Computed values

[r2SCAN+rVV10] bare amorphous HfO2, surface Hf atom (bonded to 5 O, and to Br of the adsorbate; 1.7 Å below the adsorbate-free surface's top heavy atom) beside reacted HBr (split into Br (on Hf) and H (on O)), coverage 0.84 per nm² (remark: one small patch, and a learned potential made the glass; other products may be lower): shortest Hf–O bond length = 2.04 Å, max. Hf-O bond distance = 2.21 Å, distance from surface Hf to the bonded Br atom of the adsorbate = 2.55 Å